{"formula": "reaction MoCp(CO)2(NO)(g) + 5 O2(g) → Mo(s) + 6 CO2(g) + CO(g) + 5/2 H2(g) + 1/2 N2(g)", "xc": "rev-vdW-DF2", "remark": "this method missed its lab check, putting depositions too far uphill", "ΔE_rxn (electronic) [eV]": -20.53, "Gibbs free energy change at 200 °C for gaseous reactants and products each at 1 bar [eV]": -23.14, "Gibbs free energy change at 300 °C for gaseous reactants and products each at 1 bar [eV]": -23.60, "Gibbs free energy change at 400 °C for gaseous reactants and products each at 1 bar [eV]": -24.07}
{"formula": "reaction Ru(C2H5)Cp(CO)2(g) + 7/2 N2H4(g) → Ru(s) + 7 HCN(g) + 2 CO(g) + 17/2 H2(g)", "xc": "rev-vdW-DF2", "remark": "this method missed its lab check, putting depositions too far uphill", "ΔE_rxn (electronic) [eV]": 10.14, "Gibbs free energy change at 200 °C for gaseous reactants and products each at 1 bar [eV]": -0.93, "Gibbs free energy change at 300 °C for gaseous reactants and products each at 1 bar [eV]": -2.73, "Gibbs free energy change at 400 °C for gaseous reactants and products each at 1 bar [eV]": -4.56}